DFT results

Q: What does GGA-PBEsol give for the (100) surface of Y3Pd2 in #127 (15.4 Å film)?
A: The surface formation energy is 1.29 J/m^2.

Task: estimate the r²SCAN result for the neutral Zn vacancy (14-fold site) in Au3AgZn4 in #166 (32-atom cell).
Answer: D(E) averaged from about 0.4 eV below to about 0.4 eV above EF 0.236 states/eV per atom

Q: What does GGA-PBEsol give for SrCa3Ag3Pd in #25?
A: The mean atomic volume is 24.4 Å³/atom.

Task: estimate the HSE06+D3(BJ) result for a La dopant on a Hf site (next to 3 S and 3 Se) in Hf4S4SeTe3 in #156 (1 in 12) (remark: doubtful: it includes the strain energy of another functional's geometry).
Answer: ΔE_sub -0.31 eV

Task: estimate the GGA-PBEsol result for MgAg6Al in P-6m2 (remark: doubtful).
Answer: D(E) averaged from about 0.4 eV below to about 0.4 eV above EF 0.305 states/eV per atom

Task: estimate the r2SCAN+rVV10 result for a Pb dopant on an In site in Hf2Ir2Co2InGa in #115 (1 in 4) (remark: doubtful: it includes the strain energy of another functional's geometry).
Answer: ΔE_sub 1.16 eV

Q: What does HSE give for Mg3La3Cu3As2P4 in #8?
A: The ΔHf is -1.06 eV/atom.

Q: What does rVV10 give for Sn3Ge5S3Te5 in #6?
A: The ΔHf is -0.26 eV/atom.